Calculated properties

Crystal  Space group  Theory  Remark  Result
CuPtTi  I4mm  r²SCAN  -  magnetic moment per atom 0.00 Bohr magnetons per atom
MnWO5  P-1  r2SCAN+U  -  ΔEf -1.98 eV/atom
Pd4Y3Ge4  Immm  r²SCAN  -  ΔEf -0.96 eV/atom
NiBeS2  P-4m2  r2SCAN+rVV10  -  ΔEf -0.81 eV/atom
TcKCl3  C2/c  r2SCAN+rVV10  -  theoretical density 3.29 g/cm³; energy relative to the most stable decomposition products 57 meV/atom; cohesive energy of the solid 3.79 eV/atom
Th2Ge  I4/mcm  r²SCAN  -  incompressibility 83 GPa
Ni12H  P-3m1  r²SCAN  -  ΔEf 0.02 eV/atom
ErAsTe  Pnma  r²SCAN  4f moments left out  magnetic moment per atom 0.00 Bohr magnetons per atom
ZnLaNS  P3m1  r2SCAN+rVV10  -  magnetic moment per atom 0.00 Bohr magnetons per atom
Ni3Ba3O8  P-3m1  r2SCAN+U  -  theoretical density 5.80 g/cm³; energy relative to the most stable decomposition products 173 meV/atom; density of states at the Fermi level 0.50 per eV per atom
Co2SnGeTe2  P21  GGA-PBE  -  average volume per atom 19.6 Å3/atom
Sr2TlPoO6  P2_1/c  r²SCAN  -  ΔEf -1.84 eV/atom
ScSeBr  Pmmn  HSEsol  -  ΔEf -1.96 eV/atom
Ag2ZnSiS4  Pc  HSEsol  -  magnetic moment per atom 0.00 Bohr magnetons per atom
MgH2F4  Pnnm  r2SCAN+rVV10  -  ΔEf -2.59 eV/atom
Rh8Y  I4/mmm  GGA-PBE  -  G-modulus 93 GPa; E 241 GPa
Fe3Na5O8  P-1  r2SCAN+U  -  ΔEf -1.66 eV/atom
MnNi2Cl6  Pnnm  r2SCAN+U+rVV10  -  maximum atomic magnetic moment μ_max 4.44 μB; μ0M 0.00 T; ferromagnetic stabilization energy relative to the lowest competing magnetic order -46 meV per magnetic atom
HfCrS3  Pna2_1  r²SCAN  -  ΔEf -1.31 eV/atom
Li4GeO4  Cmcm  HSE  -  computed min. direct gap 6.21 eV; theoretical density 3.19 g/cm³; energy relative to the most stable decomposition products -30 meV/atom
K2C2O5  P2_1  r²SCAN  -  ΔEf -1.77 eV/atom
ZnCs2SiO4  Cmc2_1  r²SCAN  -  computed bandgap 4.12 eV
Zr2N2Se  P6_3/mmc  r2SCAN+rVV10  -  average volume per atom 15.2 Å3/atom
BaIn2As2  P21/m  r²SCAN  -  theoretical density 5.75 g/cm³; energy relative to the most stable decomposition products -16 meV/atom; cohesive energy of the solid 3.32 eV/atom